Calculated properties

Ti3AlC in R-3m, Nb substituting for Al, 1 in 7 by DFT-PBEsol -> substitution energy 1.9 eV
Hg2SnSiAs4 in I-4, Tl substituting for Hg (site 2 of 2), 1 in 8 by optB88-vdW (remark: doubtful: it includes the strain energy of another functional's geometry) -> substitution energy 0.2 eV
hcp Co in P63/mmc, Ge substituting for Co, 1 in 36 by r²SCAN+rVV10 -> substitution energy -0.1 eV
IrNbNiZn in I-4m2, platinum-for-nickel substitution, 1 of 8 replaced by r²SCAN+rVV10 -> substitution energy -0.7 eV
Mg2S8ScTi3 in R-3m, selenium-for-sulfur substitution (next to 1 Mg and 3 Ti), 1 of 16 replaced by hybrid DFT (HSE06) (remark: doubtful: it includes the strain energy of another functional's geometry) -> substitution energy 0.3 eV
2H-NbSe2, bismuth-for-selenium substitution, 1 of 36 replaced by HSE06+D3(BJ) (remark: doubtful: the cells may differ in a second way, such as a distortion that only some of them made, so their differences needn't come from the stated change) -> substitution energy 1.2 eV
F5GaTi in C2/c, lanthanum-for-titanium substitution, 1 of 4 replaced by hybrid DFT (HSE06) (remark: doubtful: it includes the strain energy of another functional's geometry) -> substitution energy -3.0 eV
MgSnTe4Tl2 in I-42m, aluminum-for-tin substitution, 1 of 4 replaced by hybrid DFT (HSE06) -> substitution energy -0.1 eV
L12 Ir3Sc, hafnium-for-scandium substitution, 1 of 8 replaced by SOGGA11 (remark: doubtful: it includes the strain energy of another functional's geometry) -> substitution energy -0.9 eV
In6Al2P7Sb in R3m, Sn substituting for In (site 2 of 6), 1 in 18 by DFT (r2SCAN) -> substitution energy 1.6 eV
RhTi2 in I4/mmm, sodium-for-titanium substitution, 1 of 18 replaced by DFT-PBEsol -> substitution energy 3.5 eV
VNbCSn in P-3m1, Cr substituting for V, 1 in 8 by DFT-PBEsol -> substitution energy 0.9 eV
AsPdZr in P31m, titanium-for-zirconium substitution, 1 of 9 replaced by hybrid DFT (HSE06) -> substitution energy 0.7 eV
Ir2MgSc3 in P4/mmm, cadmium-for-magnesium substitution, 1 of 4 replaced by DFT (r2SCAN) -> substitution energy -0.5 eV
Ag3PSe4 in Pmn21, chromium-for-silver substitution (site 2 of 2), 1 of 12 replaced by r²SCAN+rVV10 -> substitution energy 0.0 eV
Al2Ru in I4/mmm, hafnium-for-ruthenium substitution, 1 of 9 replaced by DFT (r2SCAN) -> substitution energy 3.6 eV
Al3La3RhSn2 in P31m, indium-for-tin substitution, 1 of 6 replaced by DFT-PBEsol -> substitution energy 0.7 eV
Al3Hf2Ir in P63/mmc, platinum-for-iridium substitution, 1 of 6 replaced by PET-OMAD-S (machine-learned potential) -> substitution energy -0.4 eV
Al6CuNi2Pt3 in P2/m, iron-for-nickel substitution, 1 of 4 replaced by SevenNet-0 (machine-learned potential) (remark: doubtful: it relaxed to a cell whose proportions differ from the given one's by over 8%) -> substitution energy 0.2 eV
Al2Ga4N3P3 in P2, silicon-for-aluminum substitution (site 1 of 2), 1 of 8 replaced by DFT-PBEsol -> substitution energy 0.6 eV
BaCaMnTe3 in Cmcm, arsenic-for-tellurium substitution (6-fold site), 1 of 18 replaced by DFT (r2SCAN) (remark: not the ground state) -> substitution energy 1.4 eV
BGa2Mg3Ru3 in P31m, lead-for-magnesium substitution, 1 of 9 replaced by MACE-MPA-0 (machine-learned potential) -> substitution energy 1.7 eV
ilmenite-type O3SnZn, silver-for-tin substitution, 1 of 8 replaced by r²SCAN+rVV10 -> substitution energy 6.7 eV
NaIrPb2O6 in R3, In substituting for Pb (site 1 of 2), 1 in 6 by r²SCAN-L (remark: doubtful: it includes the strain energy of another functional's geometry) -> substitution energy -0.9 eV
Cd4Se2Te3Zn in C2, antimony-for-tellurium substitution (site 3 of 3), 1 of 9 replaced by DFT (LDA) (remark: doubtful: it includes the strain energy of another functional's geometry) -> substitution energy 1.6 eV
BaCaLa2Rh in P2/m, Sc substituting for Ca, 1 in 6 by r²SCAN+D3(BJ)-ATM -> substitution energy 0.3 eV
Ge8S3Se5 in Pm, arsenic-for-sulfur substitution (site 2 of 3), 1 of 6 replaced by hybrid DFT (HSE06) (remark: doubtful: it includes the strain energy of another functional's geometry) -> substitution energy 1.4 eV
PbS4Zn3 in P-43m, boron-for-zinc substitution, 1 of 12 replaced by hybrid DFT (HSE06) (remark: doubtful: it includes the strain energy of another functional's geometry) -> substitution energy 3.5 eV
4Hb-S2Ta, nitrogen-for-sulfur substitution (site 1 of 2), 1 of 24 replaced by rVV10 -> substitution energy 0.7 eV
Mg2STe3Zn2 in Pm, arsenic-for-sulfur substitution, 1 of 4 replaced by r²SCAN+SOC -> substitution energy 2.5 eV
Ag3Au2Mg4 in P-3m1, cadmium-for-silver substitution (14-fold site), 1 of 12 replaced by PET-OMat-S (machine-learned potential) -> substitution energy 0.1 eV
CoMg2Sn in P63/mmc, antimony-for-tin substitution, 1 of 8 replaced by DFT (r2SCAN) -> substitution energy -0.5 eV